Computed values

Within PBEsol, the band of the O-H stretch of hydrogen-bonded OH bonded to Si (one mode per cell) at the reacting site after the step O-H* + (O)2MoCl3* → (O)3MoCl2* + HCl (earlier: MoCl5 binds at O-H and loses Cl as HCl, then the grafted group loses Cl as HCl to another O-H) on amorphous SiO2 slab bearing 4.1 OH per square nanometer of surface (simulation cell of 1.5 nm²) (remark: one small patch, and a learned potential made the glass; the product may have lower forms) is found to have a mean length of the bonds involved in the stretch of 0.991 Å.